Within r²SCAN + SOC, Tl$_{5}$AcSe$_{4}$ in C2/m is found to have a valence spin splitting of 0.00 meV, a valence spin splitting coefficient α of 0.00 eV Å, a conduction spin splitting of 0.00 meV and a conduction spin splitting coefficient α of 0.00 eV Å.
Within r²SCAN + SOC, Cs2RbYF6 in Fm-3m is found to have a valence spin splitting of 0.00 meV, a valence spin splitting coefficient α of 0.00 eV Å, a conduction spin splitting of 0.00 meV and a conduction spin splitting coefficient α of 0.00 eV Å.
Within r²SCAN + SOC, Cs$_{2}$NaRh$_{3}$F$_{12}$ in R-3m is found to have a valence spin splitting of 0.00 meV, a valence spin splitting coefficient α of 0.00 eV Å, a conduction spin splitting of 0.00 meV and a conduction spin splitting coefficient α of 0.00 eV Å.
Within r²SCAN + SOC, GeS in P212121 is found to have a valence spin splitting of 2 meV and a conduction spin splitting of 5 meV.
Within r²SCAN + SOC, LuTiO$_{3}$Br in C2/m is found to have a valence spin splitting of 0.00 meV, a valence spin splitting coefficient α of 0.00 eV Å, a conduction spin splitting of 0.00 meV and a conduction spin splitting coefficient α of 0.00 eV Å.
Within r²SCAN + SOC, LuBiO$_{4}$ in P2/c is found to have a valence spin splitting of 0.00 meV, a valence spin splitting coefficient α of 0.00 eV Å, a conduction spin splitting of 0.00 meV and a conduction spin splitting coefficient α of 0.00 eV Å.
Within r²SCAN + SOC, Cu$_{2}$MgBr$_{4}$ in I-42m is found to have a valence spin splitting of 8 meV, a valence spin splitting coefficient α of 0.16 eV Å and a conduction spin splitting of 0.00 meV.
Within r²SCAN + SOC, YBrF2 in R-3m is found to have a valence spin splitting of 0.00 meV, a valence spin splitting coefficient α of 0.00 eV Å, a conduction spin splitting of 0.00 meV and a conduction spin splitting coefficient α of 0.00 eV Å.
Within r²SCAN + SOC, plumbous oxide (PbO) in Cmce is found to have a valence spin splitting of 0.00 meV, a valence spin splitting coefficient α of 0.00 eV Å, a conduction spin splitting of 0.00 meV and a conduction spin splitting coefficient α of 0.00 eV Å.
HgGa$_{4}$P$_{4}$Se in R3m was studied in r²SCAN + SOC, where its valence spin splitting equals 0.00 meV, its conduction spin splitting equals 0.00 meV and its conduction spin splitting coefficient α equals 0.08 eV Å.
Within r²SCAN + SOC, Cs$_{2}$AsTe$_{3}$ in P2$_{1}$/c is found to have a valence spin splitting of 0.00 meV, a valence spin splitting coefficient α of 0.00 eV Å, a conduction spin splitting of 0.00 meV and a conduction spin splitting coefficient α of 0.00 eV Å.
LaMoN$_{3}$ in Pm was studied in r²SCAN + SOC, where its valence spin splitting equals 0.00 meV, its conduction spin splitting equals 0.00 meV and its conduction spin splitting coefficient α equals 0.09 eV Å.
Within r²SCAN + SOC, AuAsOS in P2$_{1}$ is found to have a valence spin splitting of 8 meV, a valence spin splitting coefficient α of 0.09 eV Å and a conduction spin splitting of 51 meV.
BaAgSb in P-6m2 was studied in r²SCAN + SOC, where its valence spin splitting equals 0.00 meV, its conduction spin splitting equals 0.00 meV and its conduction spin splitting coefficient α equals 0.05 eV Å.
Li$_{4}$BeH$_{6}$ in Cc was studied in r²SCAN + SOC, where its valence spin splitting equals 0.00 meV and its conduction spin splitting equals 0.00 meV.
TlIn$_{2}$Br$_{2}$Cl in I4/mmm was studied in r²SCAN + SOC, where its valence spin splitting equals 0.00 meV, its valence spin splitting coefficient α equals 0.00 eV Å, its conduction spin splitting equals 0.00 meV and its conduction spin splitting coefficient α equals 0.00 eV Å.